DFT results

| formula | case | theory | d(Zr–Cl) for the bond broken by the reaction [Å] | Zr-Cl MBO (bond broken on reaction) | d(H–O) for the bond broken by the reaction [Å] | H-O MBO (bond broken on reaction) | r(Zr–O) for the bond made in the reaction [Å] | MBO of the Zr–O bond that forms in the reaction |
|---|---|---|---|---|---|---|---|---|
| prereaction complex for gas-phase formation of Zr(CH3O)4 and HCl from Zr(CH3O)3Cl and CH3OH by protonolysis | multiplicity: singlet | ωB97X-D3(BJ) | 2.45 | 0.79 | 0.97 | 0.94 | 2.35 | 0.27 |